Crystal  Space group  Case  Theory  Remark  Conduction-band effective mass [m_e]  measured
AlB5N6  R3  -  GFN1-xTB (tight binding)  -  2.09  -
PZT 50/50 (Pb2ZrTiO6)  P4/mmm  -  DFT (PBE)  doubtful  0.78  -
Na4Cl3Br  I4/mmm  -  DFT (PBE)  -  0.38  -
TeSe2  P4_32_12  -  DFT (PBEsol)  -  0.22  -
Mo4S6SeTe  Pm  +0.75% shear strain between [010] and [001]  GFN1-xTB (tight binding)  doubtful: it relaxed to a cell whose proportions differ from the given one's by over 8%  0.85  -
Al3As2Sb  I-4m2  +1.5% uniaxial strain along [001]  DFT (PBE)  -  0.10  -
CdZnSe2  P3m1  -  DFT (PBEsol)  -  0.07  -
La2FeAlO6  R-3  -  DFT (PBE)  doubtful  1.89  -
Sr4ZrHf3O12 (strontium zirconium hafnium oxide)  Pmmm  at 2 GPa  mBJ  -  0.68  -
Pb3SnTi2O9  P4/mmm  -  DFT (PBE)  -  0.74  -
HfGeSi2O8  P3m1  -  DFT (PBE)  -  0.64  -
WHfSi2O8  Imm2  -  BLYP  doubtful: the gap is so narrow that the bands may be inverted  1.80  -
NaLiTaNbO6  R3  -  DFT (PBEsol)  -  1.20  -
Cs2CuInCl6 (cesium copper indium chloride)  P-3m1  -  DFT (PBEsol)  -  0.65  -
tungsten triselenide (WSe3)  P-42_1m  -  SCAN  -  1.68  -
BaAl2HfO6  P4/mmm  -  MS2  -  0.54  -
cesium aluminate (CsAlO2)  Fd-3m  -  TPSS  -  0.34  -
cesium magnesium fluoride (CsMgF3)  Pm-3m  on the lattice of RbMgF3  DFT (PBE)  -  0.44  -
TiSi6C7  R3m  +1.5% biaxial strain in the (0001) plane  GFN1-xTB (tight binding)  -  1.63  -
Ge5SiN8  Pm  -1% uniaxial strain along [001]  DFT (PBE)  -  0.28  -
InGaAl4As6 (indium gallium aluminum arsenide)  C222  -  DFT (PBEsol)  -  0.08  -
Ga3AlP3As  Cm  +1.5% biaxial strain in the (001) plane  DFT (PBE)  -  0.10  -
W2Se3S  -  sheet, +0.5% biaxial strain in its plane  DFT (PBE)  -  0.34  -
half-Heusler ZrCoBi  -  +1.5% biaxial strain in the (110) plane  DFT (PBE)  doubtful  1.73  -
PbSnI6  -  sheet  DFT (PBEsol)  -  1.12  -
InGaZnO4  R3m  -0.75% biaxial strain in the (0001) plane  DFT (r2SCAN)  -  0.21  unstrained InGaZnO4 (amorphous): electron mass = 0.34 m_e
HfTi3O8 (hafnium titanium oxide)  C2/m  +2% biaxial strain in the (100) plane  DFT (PBEsol)  -  0.91  -
CaAl2HfO6 (calcium aluminum hafnium oxide)  Imm2  at 12 GPa  DFT (PBE)  -  1.08  -
HZO (HfZrO4)  P2_1/m  +1% uniaxial strain along [100], other dimensions held  DFT (PBEsol)  -  0.84  -
sinoite (disilicon dinitride oxide)  -  +2% biaxial strain in the (100) plane  DFT (r2SCAN)  -  0.44  -
ScGeBiS4  -  two-dimensional structure  DFT (LDA)  -  0.34  -
Ge2SiN4  R3m  +1.5% biaxial strain in the (11-20) plane  DFT (PBEsol)  -  0.37  -